Q: What does r2SCAN+D3(BJ) give for MgNbI4 (space group R-3m)?
A: The lowest optical phonon frequency at Γ (imaginary shown as negative) is 18.00 cm-1.

Q: What does r2SCAN give for Co2Sn2Ge (space group P-3m1)?
A: The lowest optical phonon frequency at Γ (imaginary shown as negative) is 93.62 cm-1.

Task: estimate the PBEsol result for TiRu2Ge (space group Fm-3m) (+5.4% shear strain between [110] and [001]).
Answer: lowest optical phonon frequency at Γ (imaginary shown as negative) 184.1 cm-1

Q: What does GFN1-xTB (tight binding) give for Nb (space group Fddd) ((010)-plane biaxial strain: -0.75%) (remark: doubtful: it relaxed to a cell whose proportions differ from the given one's by over 8%)?
A: The lowest optical phonon frequency at Γ (imaginary shown as negative) is 57.06 cm-1.

Q: What does PBEsol give for Sr2ZrTiO6 (space group C2/m) ((001)-plane biaxial strain: -1.6%)?
A: The lowest optical phonon frequency at Γ (imaginary shown as negative) is 77.66 cm-1, the mean electronic dielectric constant ε∞ is 5.364 and the directionally averaged long-wavelength refractive index is 2.316.

Q: What does PBEsol give for Co3Ag2Cu3 (space group P3m1)?
A: The lowest optical phonon frequency at Γ (imaginary shown as negative) is 36.74 cm-1.

Q: What does PBEsol give for HfTiSi (space group Fmmm)?
A: The lowest optical phonon frequency at Γ (imaginary shown as negative) is 111.5 cm-1, the electron-phonon mass enhancement parameter λ is 0.246 and the electron MFP at 300 K is 8.325 nm.

Q: What does PBEsol give for Ti2V2W3 (space group R-3m)?
A: The lowest optical phonon frequency at Γ (imaginary shown as negative) is 113.9 cm-1, the phonon resistivity ρph perpendicular to c at T = 300 K is 26.80 μΩ-cm, the c-axis electron-phonon resistivity at 300 K is 27.16 μΩ-cm, the electron-phonon mass enhancement parameter λ is 0.772 and the electron MFP at 300 K is 2.501 nm.

Q: What does r2SCAN give for Ag2HgBr2I2 (space group P1) (+1.5% biaxial strain in the (010) plane, other dimensions held)?
A: The lowest optical phonon frequency at Γ (imaginary shown as negative) is 22.61 cm-1, the mean electronic dielectric constant ε∞ is 4.466 and the directionally averaged long-wavelength refractive index is 2.113.

Q: What does HSE06 give for Ga4NP2As (space group Pmm2)?
A: The lowest optical phonon frequency at Γ (imaginary shown as negative) is 79.06 cm-1.

Task: estimate the r2SCAN result for Rh4Bi4Se3S (space group R3) (+0.8% strain applied along the [11-20] axis).
Answer: lowest optical phonon frequency at Γ (imaginary shown as negative) 78.99 cm-1

Task: estimate the r2SCAN result for Ca4Au4Sb3As (space group Imm2).
Answer: lowest optical phonon frequency at Γ (imaginary shown as negative) -36.38 cm-1

Q: What does PET-OMat-S (machine-learned potential) give for ScCo2Hf (space group Fm-3m)?
A: The lowest optical phonon frequency at Γ (imaginary shown as negative) is 157.4 cm-1.

Q: What does MACE-MPA-0 (machine-learned potential) give for Mg2Pb3S5 (space group R-3m) (+2% uniaxial strain along [1-100], other dimensions held)?
A: The lowest optical phonon frequency at Γ (imaginary shown as negative) is 30.53 cm-1.

Q: What does PBEsol give for CuSnSbTe (space group R3m)?
A: The lowest optical phonon frequency at Γ (imaginary shown as negative) is 31.73 cm-1.

Q: What does HSE06 give for Li4RaSb2 (space group R-3m) ((0001) in-plane biaxial strain of +1%, no out-of-plane cell relaxation)?
A: The lowest optical phonon frequency at Γ (imaginary shown as negative) is 58.98 cm-1.

Q: What does HSE06 give for CuZn2Al (space group I-4m2)?
A: The lowest optical phonon frequency at Γ (imaginary shown as negative) is 125.6 cm-1.

Q: What does MACE-MPA-0 (machine-learned potential) give for Sr2N2Cl (space group C2/c) ((001)-plane biaxial strain: -3%)?
A: The lowest optical phonon frequency at Γ (imaginary shown as negative) is 83.13 cm-1.

Task: estimate the SevenNet-l3i5 (machine-learned potential) result for CaMn2P2 (space group P-3m1) (+1.5% strain applied along the [0001] axis).
Answer: lowest optical phonon frequency at Γ (imaginary shown as negative) 136.5 cm-1

Q: What does PET-OMat-S (machine-learned potential) give for NaAcSeTe (space group R3m)?
A: The lowest optical phonon frequency at Γ (imaginary shown as negative) is 77.73 cm-1.

Q: What does r2SCAN give for V3InO6 (space group R3)?
A: The lowest optical phonon frequency at Γ (imaginary shown as negative) is -927.4 cm-1.

Q: What does MACE-MPA-0 (machine-learned potential) give for Mg2AlNbO6 (space group Fm-3m)?
A: The lowest optical phonon frequency at Γ (imaginary shown as negative) is -307.1 cm-1.

Task: estimate the HSE06 result for Sn3InO (space group Pm-3m) ((001)-plane biaxial strain: +1%).
Answer: lowest optical phonon frequency at Γ (imaginary shown as negative) -223.8 cm-1

Q: What does SevenNet-0 (machine-learned potential) give for CsKPF6 (space group P3m1)?
A: The lowest optical phonon frequency at Γ (imaginary shown as negative) is -46.52 cm-1.